DFT results

Compound & Case & Theory & Remark & Result \\
\hline
amorphous SiO$_2$ with 4.1×10¹⁴ OH/cm² & reaction [C4H12NSi]* + Mo(MeCp)(CO)2(NO) → [C4H12NSi]Mo(MeCp)(CO)(NO)* + CO (Mo(MeCp)(CO)2(NO) = dicarbonyl(methylcyclopentadienyl)(nitrosyl)molybdenum) at a full inhibitor layer of bis(dimethylamino)dimethylsilane (bound by SiMe2(NMe2)2 + H* → SiC4H12N* + C2H7N; 2.1 per nm²), less one molecule per cell,, in-plane cell area 1.45 nm² & optB88-vdW//r2SCAN+rVV10 & not checked against measurements; one patch of a glass that a learned potential made; the reference layer relaxed to a lower form; the slab has a lower form & energy of the adsorbed products relative to the separated reactants 0.84 eV; ΔE$_r$ for non-interacting reactants going to non-interacting products 0.84 eV \\
0.50 ML O/W(110) in the (2×1) phase (3-fold hollow sites) & reaction MoO2Cl2 → MoOCl2* + O* at a full inhibitor layer of aniline (bound by aniline → C6H6N* + ½ H2; 3.5 per nm²), in-plane cell area 1.70 nm² & r2SCAN+rVV10 & not checked against measurements & energy of the adsorbed products relative to the separated reactants -0.61 eV \\
amorphous MoO$_3$ slab with a surface OH density of 4.1 per nm², modeling the native oxide on molybdenum & reaction O-H* + Ru(EtCp)2 → O-Ru(EtCp)* + EtCpH (Ru(EtCp)2 = bis(ethylcyclopentadienyl)ruthenium) at a full inhibitor layer of ethanol (bound by EtOH + OH* → C2H5O* + H2O; 3.4 per nm²), in-plane cell area 1.46 nm² & HSE06-D3(BJ)//r2SCAN+rVV10 & not checked against measurements; its electronic state is in doubt; one patch of a glass that a learned potential made & energy of the adsorbed products relative to the separated reactants -0.27 eV; ΔE$_r$ for non-interacting reactants going to non-interacting products 0.93 eV \\
amorphous HfO2 with 6.7 OH per nm² & reaction SiH3Cl → SiH3* + Cl*, 1.19 nm² cell & HSE06-D3(BJ)//r2SCAN+rVV10 & not checked against measurements; one patch of a glass that a learned potential made; other bonds change too & energy of the adsorbed products relative to the separated reactants -1.63 eV \\
hydroxylated m-ZrO$_2$(-111) surface (4.5 bridging OH/nm²) & reaction Ru(cymene)(chd) → Ru(cymene)* + chd (Ru(cymene)(chd) = (1,3-cyclohexadiene)(p-cymene)ruthenium), in-plane cell area 1.33 nm² & rev-vdW-DF2//r2SCAN+rVV10 & not checked against measurements; other bonds change too & energy of the adsorbed products relative to the separated reactants 0.52 eV; ΔE$_r$ for non-interacting reactants going to non-interacting products 1.07 eV; energy cost of desorbing the volatile by-product 0.56 eV \\
Ru(0001) slab carrying a complete H adlayer in the fcc hollows & reaction Ru(tmm)(CO)3 → C7H5O3Ru* + H* (by C-H scission; Ru(tmm)(CO)3 = tricarbonyl(trimethylenemethane)ruthenium), in-plane cell area 1.01 nm² & optB88-vdW//r2SCAN+rVV10 & not checked against measurements & energy of the adsorbed products relative to the separated reactants 1.25 eV \\
0.50 ML O/Mo(110) in the (2×1) phase (3-fold hollow sites) & reaction Ru(EtCp)2 → C14H17Ru* + H* (by C-H scission, on the surface's metal atoms; Ru(EtCp)2 = bis(ethylcyclopentadienyl)ruthenium), in-plane cell area 1.12 nm² & RPBE//r2SCAN+rVV10 & not checked against measurements & energy of the adsorbed products relative to the separated reactants 1.10 eV \\
Cu (111), bare & reaction [C3H7O]* + HfCl4 → Cl* + [C3H7O]HfCl3 at a full inhibitor layer of isopropanol (bound by iPrOH → C3H7O* + ½ H2; 3.4 per nm²), in-plane cell area 1.48 nm² & rev-vdW-DF2//r2SCAN+rVV10 & not checked against measurements & ΔE$_r$ for non-interacting reactants going to non-interacting products -1.00 eV \\
clean (100) surface of TiC & reaction HfCp(NMe2)3 → Hf(C5H5)(NMe2)2* + NMe2* (HfCp(NMe2)3 = (cyclopentadienyl)tris(dimethylamido)hafnium), in-plane cell area 1.21 nm² & r2SCAN+rVV10 & not checked against measurements & energy of the adsorbed products relative to the separated reactants -2.02 eV \\
Si0.5Ge0.5(100)-(2×1), with one H on each dimer atom & reaction Ge-H* + Ru(dmbd)(CO)3 → Ge-Ru(CO)3(dmbd·H)* (Ru(dmbd)(CO)3 = tricarbonyl(2,3-dimethylbutadiene)ruthenium), 1.22 nm² cell & HSE06-D3(BJ)//r2SCAN+rVV10 & not checked against measurements; one random arrangement of the alloy & energy of the adsorbed products relative to the separated reactants -0.72 eV \\
amorphous Al$_2$O$_3$ with 7.2×10¹⁴ OH/cm² & reaction [C6H6N]* + WOCl4 → Cl* + [C6H6N]WOCl3 at a full inhibitor layer of aniline (bound by aniline + OH* → C6H6N* + H2O; 4.5 per nm²), less one molecule per cell,, in-plane cell area 1.11 nm² & r2SCAN+rVV10 & not checked against measurements; one patch of a glass that a learned potential made; the slab has a lower form & ΔE$_r$ for non-interacting reactants going to non-interacting products -0.37 eV \\
bare TiN(100) & reaction [C4H9S]* + LaCp3 → C5H5* + [C4H9S]La(C5H5)2 (LaCp3 = tris(cyclopentadienyl)lanthanum) at a full inhibitor layer of butanethiol (bound by BuSH → C4H9S* + ½ H2; 5.6 per nm²), less one molecule per cell,, 1.78 nm² cell & optB88-vdW//r2SCAN+rVV10 & not checked against measurements; in the adsorbed product the ligand only bridges to the surface; other bonds change too; the reference layer relaxed to a lower form & energy of the adsorbed products relative to the separated reactants 0.64 eV \\